First-principles data

compound, system, functional, remark, result
a free-standing (100) film of 7 cation layers cut from tetragonal (P42/nmc) Hf0.5Zr0.5O2, "indexed on a 3.6 × 3.6 × 5.2 Å cell, Hf and Zr in alternate planes, bare", HSE06 on r2SCAN+rVV10 geometries, not checked against measurements; it may have no barrier to the lower form; only metastable; the k-mesh can miss a band edge, "electron affinity (EA) based on the bulk conduction band edge, averaged over the top and bottom surfaces 1.88 eV"
free-standing (101) slab of polar orthorhombic (Pca21) ZrO2 with 8 cation layers, "polar axis [001], 1 added O (peroxo) per side per 37 Å² cell", r2SCAN+rVV10, not checked against measurements; it may have no barrier to the lower form; only metastable; the k-mesh can miss a band edge, "electron affinity E_vac − EC (bulk EC, surface with positive bound polarization charge) 1.45 eV; bulk-referenced electron affinity (negative polarization face) 4.33 eV"
"substrate-free HfO2 film 8 cation layers thick, cut parallel to the (201) plane of the antipolar Pbca crystal", "Miller indices referred to a 10.0 × 5.2 × 5.0 Å cell, 6 H2O adsorbed per 74 Å² surface cell on each side", r2SCAN+rVV10, not checked against measurements; some molecules are loosely bound and turn easily; sensitive to the arrangement of H; the k-mesh can miss a band edge, "electron affinity (EA) based on the bulk conduction band edge, averaged over the top and bottom surfaces 1.90 eV"